First-principles data

According to r2SCAN meta-GGA, an In atom (bonded to 5 O; 3.37 Å from the defect) at interstitial H (charge +1; as a hydroxyl; nearest metals Zn at 2.4 Å, In at 2.6 Å, In at 2.7 Å, Ga at 2.9 Å and In at 3.4 Å) in amorphous InGaZnO4 of low density (5.53 g/cm³) (remark: such values missed their lab check, which had only other elements; a learned potential made the glass; includes a lasting rearrangement of the glass) has a ¹¹⁵In NMR quadrupolar coupling parameter C_Q of 173 MHz and a quadrupolar asymmetry of 0.36.